{"compound": "tetragonal spinel V₂ZnO₄", "system": "Pb_Zn defect, site fraction 1/4", "method": "LDA", "remark": "not the ground state", "near-Fermi-level density of states (DOS, window half-width ≈ 0.4 eV) [states/eV per atom]": 0.686, "spin polarisation near the Fermi level [%]": 51.89, "total magnetization of the cell [μ_B]": 13.47, "max. atomic spin moment ms [μ_B]": 1.758}